[r2SCAN+SOC] Zr3Mn2Ni intermetallic in P4/mmm, tetragonal: magnetic anisotropy constant = 0.20 MJ/m³, magnetic anisotropy energy = 0.067 meV per magnetic atom
[DFT (r2SCAN)] Eu3Pt7B2 (europium platinum boride) in R-3m, rhombohedral: field gradient Vzz (B) = -0.13 ×10²¹ V/m², quadrupole coupling size (B) = 0.126 MHz, highest NQR line (B) = 0.063 MHz
[r2SCAN+rVV10 with HSE06 band edges] RbF(100) on a Bi2Te3(0001) substrate: valence offset (film less substrate) = -2.08 eV, conduction offset (film less substrate) = 5.58 eV
[r2SCAN with HSE06 band edges] ZnGaON in Pca2_1, orthorhombic, point defect C_O: transition level above valence band (+4/+3) = 0.03 eV, transition level below conduction band (+4/+3) = 2.65 eV, transition level above valence band (+3/+1) = 0.42 eV, transition level below conduction band (+3/+1) = 2.25 eV
[r2SCAN+rVV10 with HSE06 band edges] BiITe/SnSe2 vdW heterojunction (remark: this method failed a lab check: barrier for holes): hole barrier from the lower sheet into the upper = -0.719 eV
[r2SCAN+SOC] WMo2Te6 in P3m1 (remark: The undoped crystal's own electrons and holes change the coefficient by 10 μV/K or more up to 10¹⁸ per cm³ at 600 K and up to 10¹⁹ at 900 K, and the second set's often at heavier doping and lower temperature too. Those values hang on the gap, and on giving electrons and holes the same relaxation time. r2SCAN usually makes a gap too narrow. HSE06 gives these bands a gap of 0.87 eV): undoped Seebeck coefficient (300 K) = 93 μV/K, undoped Seebeck coefficient (900 K) = -19 μV/K
[DFT (r2SCAN)] LaPdZnGe2 in I-4m2: bulk over shear modulus = 2.42
[DFT (r2SCAN)] La6NiRhIn2 in P-1: universal anisotropy index = 0.77
[G0W0 and the Wannier-Mott model, for the lowest exciton, which may be dark or indirect] alpha-GeSe, lattice parameters and atomic positions from r2SCAN+rVV10 (remark: with the binding by the Wannier–Mott model): calculated optical gap = 1.50 eV [experiment: band gap = 1.1 eV (orthorhombic, indirect)]
[r2SCAN with HSE06 band edges] Y4Al2O9 (yttrium aluminum oxide) in P2_1/c, monoclinic, point defect Y_i, growth conditions giving the lowest defect formation energy: formation energy with Fermi level in mid gap = -0.71 eV
[DFT (r2SCAN)] LaAgMo2O8 (lanthanum silver molybdenum oxide) in I-4, tetragonal: rms displacement along one axis at 298 K (Ag) = 0.121 Å, rms displacement along one axis at 298 K (La) = 0.081 Å, rms displacement along one axis at 298 K (Mo) = 0.086 Å, rms displacement along one axis at 298 K (O) = 0.109 Å
[r2SCAN+rVV10] HfNTe in Pmmn, orthorhombic: daylight through a 10 nm film = 76 %
[r2SCAN with HSE06 band edges] Mg3Nb2O8 (magnesium niobium oxide) in Cmce, orthorhombic, point defect Cl_O, 8f position, fractional coordinates 0, 0.0, 0.24, synthesis conditions most favouring the defect (remark: further charges may be stable): formation energy with Fermi level in mid gap = -0.25 eV
[DFT (r2SCAN)] TbBi2O4Br in P4/mmm, tetragonal: hole polaron mass = 1.9 m_e
[HSE06+SOC] FeAl3 intermetallic in P4_2/mnm, tetragonal: undoped conductivity over relaxation time (300 K) = 9e-06 ×10¹⁸ per Ω m s, undoped conductivity over relaxation time (600 K) = 0.013 ×10¹⁸ per Ω m s, undoped conductivity over relaxation time (900 K) = 0.20 ×10¹⁸ per Ω m s
[HSE06+SOC] CeSiO4 in I41/amd, electrons (remark: The electrons are so heavy that they may hop rather than move in bands, which the calculation assumes): Seebeck coefficient at 300 K (doping 1e+18 per cm³) = -843 μV/K, Seebeck coefficient at 300 K (doping 1e+19 per cm³) = -644 μV/K, Seebeck coefficient at 300 K (doping 1e+20 per cm³) = -446 μV/K, Seebeck coefficient at 300 K (doping 1e+21 per cm³) = -248 μV/K
[DFT (r2SCAN)] ScFeNiGe2 (scandium iron nickel germanide) in I-4m2, tetragonal: Curie Weiss temperature = 26 K
[DFT (r2SCAN)] Mg2Au2Al3 in C2/m: quadrupole coupling size (Au) = 141 MHz, highest NQR line (Au) = 70.8 MHz
[DFT (r2SCAN)] Ca2Pt4Al3Si (calcium platinum aluminum silicide) in P-4m2, tetragonal: field gradient Vzz (Si) = -1.04 ×10²¹ V/m²
[DFT (r2SCAN)] IrAsTe in P2_1/c, monoclinic: field gradient Vzz (Ir) = 6.96 ×10²¹ V/m², field gradient's asymmetry (Ir) = 0.99, quadrupole coupling size (Ir) = 137 MHz, highest NQR line (Ir) = 79.2 MHz
[DFT (r2SCAN)] La4IrAg2 in C2/m: states at Fermi level with spin-orbit coupling = 0.89 per eV per atom
[DFT (r2SCAN)] TiMn intermetallic in Fd-3m, cubic: electrons per atom (filled shells, Ti 3d) = 3.0, band centre from the Fermi level (filled shells, Ti 3d) = -1.26 eV, electrons per atom (filled shells, Mn 3d) = 5.5, band centre from the Fermi level (filled shells, Mn 3d) = -2.79 eV
[r2SCAN+rVV10 with HSE06 band edges] ordered Ga0.5Al0.5Sb in P-4m2, tetragonal, point defect Sb_Al (remark: further charges may be stable): zero phonon line (electron capture at charge +2) = 0.72 eV, relaxation energy (electron capture at charge +2) = 0.11 eV, mean phonon energy (electron capture at charge +2) = 22 meV, emission peak if radiative (electron capture at charge +2) = 0.61 eV, emission width at 300 K (electron capture at charge +2) = 0.18 eV
[r2SCAN+SOC] Zr3Mn intermetallic in Cmcm, orthorhombic: magnetic anisotropy constant = 0.087 MJ/m³, magnetic anisotropy energy = 0.046 meV per magnetic atom